Computed values

- GaAlBSb₃ in Imm2: MACE-MPA-0 (machine-learned potential) (remark: without LO-TO splitting) highest phonon wavenumber at q = 0 (without LO–TO splitting) 397 1/cm
- YNbP₂ in R-3m, on the lattice of YHfP2: r2SCAN meta-GGA computed Eg 0.00 eV
- Li₂SrSe₂ in P-3m1: HSE06 hybrid DFT computed Eg 3.81 eV
- LiSn₂I₅ in C2, +2% uniaxial strain along [100]: DFT (PBEsol) volume per atom 38.3 Å^3/atom
- AgGaSiSe₄ in I-4: TASK CBM effective mass 0.28 m_0
- Hf₂C in R-3m: DFT (PBEsol) mean density of states in a window of roughly ±0.2 eV centred on EF 0.542 states/eV per atom, average vF 3.971 10⁵ m/s, arithmetic mean of the Voigt and Reuss shear moduli 76.71 GPa, Young's modulus (Voigt–Reuss–Hill average) 196.2 GPa, C11 309.9 GPa, C12 73.63 GPa
- copper(III) fluoride in R-3c, +2.4% biaxial strain in the (10-10) plane: r2SCAN meta-GGA strain energy per atom 4.314 meV atom⁻¹, direction-averaged in-plane stress σip (positive for tension) 2.536 GPa
- PbB₂ZrO₆ in R-3: r2SCAN meta-GGA formation enthalpy -2.71 eV atom⁻¹
- Sc₂Ti₄C₃ in C2/m, on the lattice of Zr4Sc2C3: PBEsol+DMFT largest long-lived d-shell local moment in the paramagnetic state 0.137 Bohr magnetons, max. instantaneous d moment 1.571 Bohr magnetons, quasiparticle mass enhancement 1.127
- CdLa₂VO₆ in R-3, on the lattice of MgLa2VO6: DFT (PBEsol) mean density of states in a window of roughly ±0.2 eV centred on EF 0.479 states/eV per atom, spin polarization near EF 100 %, maximum site-projected spin moment 0.752 Bohr magnetons
- Cs₂NaRhF₆ in Fm-3m: r2SCAN meta-GGA volume per atom 16.6 Å^3/atom
- B₄PAs₂Sb in Pmm2: DFT (PBEsol) (remark: doubtful) average ε∞ 10.41, mean κ_lat (T = 300 K) 207.7 W/m-K, isotropic average of the lattice thermal conductivity tensor at 300 K in the absence of isotopic disorder 240.8 W/m-K, mean long-wavelength refractive index 3.226